DFT results

Formula	Case	Method	Remark	Result
reaction Ru(dmbd)(CO)3* → Ru(CH3C(CH2)C(CH2)CH2)(CO)3* + H* on Ru(10-15) precovered with 11.8 H per nm²	1.69 nm² cell, dmbd: 2,3-dimethylbutadiene	harmonic transition-state theory on optB88-vdW//rev-vdW-DF2	the same calculation in rev-vdW-DF2 missed its lab check on clean surfaces' barriers; may be too fast, as any rise to the separated fragments isn't counted	log10 of the reaction probability per collision from the gas (300 °C, if the layer doesn't block it) -0.6
reaction Co(iPr-dad)2* → Co(CH3CH(CH3)NCHCNCH(CH3)CH3)(iPr-dad)* + H* on Si-terminated CoSi2(111) precovered with 6.1 H per nm²	1.49 nm² cell, iPr-dad: 1,4-diisopropyl-1,4-diazabutadiene	harmonic transition-state theory on RPBE//rev-vdW-DF2	any barrier to entering the layer is left out; may be too fast, as any rise to the separated fragments isn't counted	log10 of the reaction probability per collision from the gas (300 °C, if the layer doesn't block it) -22.3
decomposition of SiH3N(CH3)2* to N(CH3)2* + SiH3* on t-MoSi2(112) with Si termination and a precoverage of 8.1 Cl/nm²	surface cell area 1.24 nm²	harmonic transition-state theory on r²SCAN+rVV10//rev-vdW-DF2	the same calculation in rev-vdW-DF2 missed its lab check on clean surfaces' barriers; the layer has a lower arrangement that the search missed; the surface itself rearranges; the layer rearranges into a higher form than its reference, and a lower one may exist; may include a further rebuilding of the surface; may be too fast, as any rise to the separated fragments isn't counted	log10 of the reaction probability per collision from the gas (300 °C, if the layer doesn't block it) -32.5
adsorbed AlI3 → adsorbed AlI2 + adsorbed I on Al/Ni-terminated NiAl(110) bearing 1.2 iPr-dad ligands per nm²	1.64 nm² cell, iPr-dad: 1,4-diisopropyl-1,4-diazabutadiene	harmonic transition-state theory on rev-vdW-DF2	this method missed its lab check on clean surfaces' barriers; an earlier saddle may be higher; may be too fast, as any rise to the separated fragments isn't counted	log10 of the reaction probability per collision from the gas (300 °C, if the layer doesn't block it) 0.0
the reaction Al(CH3)3* → Al(CH3)2* + CH3* on Al-terminated RuAl(100) precovered with 2.5 Me-amd per nm²	1.61 nm² cell, Me-amd: N,N'-dimethylacetamidinate	harmonic transition-state theory on optB88-vdW//rev-vdW-DF2	the same calculation in rev-vdW-DF2 missed its lab check on clean surfaces' barriers; the layer rearranges into a higher form than its reference, and a lower one may exist; any barrier to entering the layer is left out	log10 of the reaction probability per collision from the gas (300 °C, if the layer doesn't block it) -5.6
dissociation of adsorbed H2O2 to adsorbed OOH and H on Rh(111) with 1.9 preadsorbed acetylacetonate ligands per nm²	1.57 nm² cell, acac: acetylacetonate	harmonic transition-state theory on RPBE//rev-vdW-DF2	any barrier to entering the layer is left out; only an estimate, as no saddle converged; may be too fast, as any rise to the separated fragments isn't counted; a reactant or product has no intact minimum; further bonds break past the saddle	log10 of the reaction probability per collision from the gas (300 °C, if the layer doesn't block it) -8.2
Al(C2H5)3_ads → Al(C2H5)2_ads + C2H5_ads on the Al/Co-terminated (110) face of CoAl (areal density of preadsorbed Co = 17.6 nm⁻²)	surface cell area 0.91 nm²	harmonic transition-state theory on rev-vdW-DF2	this method missed its lab check on clean surfaces' barriers; the barrier may be far too high, as the path may not begin at the reactant's lowest pose; the barrier may be far too high, as the top wasn't joined to the reactant; the barrier may be too low, as DFT didn't follow the whole path; no saddle, as the path falls straight to the products; may be too fast, as any rise to the separated fragments isn't counted	log10 of the reaction probability per collision from the gas (300 °C) 0.0
the reaction AlH(CH3)2* → Al(CH3)2* + H* on Al-terminated γ-TiAl(110) precovered with 7.3 Br per nm²	1.37 nm² cell	harmonic transition-state theory on RPBE//rev-vdW-DF2	the layer has a lower arrangement that the search missed; the barrier may be too high, as the path starts above the reactants' lowest state; the saddle has no imaginary mode on a rigid slab; the surface itself rearranges; may include a further rebuilding of the surface; any barrier to entering the layer is left out	log10 of the reaction probability per collision from the gas (300 °C, if the layer doesn't block it) -11.6
reaction HI* → H* + I* on Ni-terminated δ-Ni2Si(100) (axes b < a < c) precovered with 6.7 I per nm²	surface cell area 1.05 nm²	harmonic transition-state theory on RPBE//rev-vdW-DF2	the barrier may be too high, as the path starts above the reactants' lowest state; any barrier to entering the layer is left out; the saddle is mainly another motion than the bond's breaking	log10 of the reaction probability per collision from the gas (300 °C, if the layer doesn't block it) -7.8
the reaction (CH3)3CNH2* → (CH3)3CNH* + H* on Mo(110) precovered with 2.3 (Cp) per nm²	1.75 nm² cell	harmonic transition-state theory on RPBE//rev-vdW-DF2	any barrier to entering the layer is left out; may be too fast, as any rise to the separated fragments isn't counted	log10 of the reaction probability per collision from the gas (300 °C, if the layer doesn't block it) -16.0
elementary step Ir(acac)3* → Ir(CH3C(O)CC(CH3)O)(acac)2* + H* on Ir(111) with 3.1 C2H5 nm⁻² preadsorbed	1.61 nm² cell, acac: acetylacetonate	harmonic transition-state theory on RPBE//rev-vdW-DF2	the barrier may be too high, as the path starts above the reactants' lowest state; any barrier to entering the layer is left out; may be too fast, as any rise to the separated fragments isn't counted	log10 of the reaction probability per collision from the gas (300 °C, if the layer doesn't block it) -48.3
the reaction WOF4* → WF4* + O* on Si-terminated tetragonal WSi2(112) precovered with 18.5 W per nm²	1.24 nm² cell	harmonic transition-state theory on optB88-vdW//rev-vdW-DF2	the same calculation in rev-vdW-DF2 missed its lab check on clean surfaces' barriers; the barrier may be too high, as the path starts above the reactants' lowest state; the surface itself rearranges; the layer is metastable; may be too fast, as any rise to the separated fragments isn't counted; further bonds break past the saddle	log10 of the reaction probability per collision from the gas (300 °C) 0.0
reaction SiH3N(CH3)2* → SiH2N(CH3)2* + H* on Ru/Si-terminated CsCl-type RuSi(110) with 4.1 N(CH3)2 per nm² preadsorbed	surface cell area 0.97 nm²	harmonic transition-state theory on rev-vdW-DF2	this method missed its lab check on clean surfaces' barriers; the surface itself rearranges; the layer rearranges into a higher form than its reference, and a lower one may exist; an earlier saddle may be higher; may be too fast, as any rise to the separated fragments isn't counted	log10 of the reaction probability per collision from the gas (300 °C, if the layer doesn't block it) 0.0
elementary step Al(CH3)2F* + * → Al(CH3)F* + CH3* on Pt(111)	-	harmonic transition-state theory on optB88-vdW//rev-vdW-DF2	the same calculation in rev-vdW-DF2 missed its lab check on barriers; further bonds break past the saddle	log10 of the reaction probability per collision from the gas (300 °C) 0.0
reaction Ti(N(CH3)2)2Cl2* → Ti(N(CH3)2)2Cl* + Cl* on Si-terminated C54-TiSi2(111) precovered with 13.9 H per nm²	surface cell area 1.36 nm²	harmonic transition-state theory on RPBE//rev-vdW-DF2	the surface itself rearranges; may include a further rebuilding of the surface; any barrier to entering the layer is left out; may be too fast, as any rise to the separated fragments isn't counted	log10 of the reaction probability per collision from the gas (300 °C, if the layer doesn't block it) -22.2
RhF6* → RhF5* + F* on Rh-precovered Al/Rh-terminated RhAl(110) (15.8 Rh/nm²)	surface cell area 1.01 nm²	harmonic transition-state theory on rev-vdW-DF2	this method missed its lab check on clean surfaces' barriers; the surface itself rearranges; may be too fast, as any rise to the separated fragments isn't counted	log10 of the reaction probability per collision from the gas (300 °C) 0.0